Computed values

r²SCAN+rVV10 predicts that a (001)-oriented Ag2ZnSnTeS3 surface (Cm, monoclinic) has a surface formation energy of 0.48 J m⁻².
r2SCAN meta-GGA predicts that a (111)-oriented LiInSn2 surface (P4/mmm, tetragonal) has a surface formation energy of 0.35 J m⁻².
r2SCAN meta-GGA predicts that AgHg2PO4 (Pbam, orthorhombic) has a formation energy of -1.31 eV per atom.
r2SCAN meta-GGA gives U2Ni2In (P4/mbm) a cell volume per atom of 19.7 Å3/atom.
r2SCAN meta-GGA predicts that a (111)-oriented Y2H3F surface (Pn-3m, cubic) has a work function φ of 2.57 eV.
Boltzmann equation in r²SCAN+U gives PbBiMnO4 (Pc) a relative contribution of phonon coherences to the lattice thermal conductivity at 300 K (BTE, r2SCAN+U) of 51.42 % and a mean relative phonon linewidth at 300 K (BTE, r2SCAN+U) of 7.22 %.
r²SCANh predicts that CaSnSe2 (I41/amd) has a calculated electronic band gap of 1.08 eV.
HSE06 hybrid DFT predicts that WFeSi (F-43m, cubic) has a calculated electronic band gap of 0.58 eV.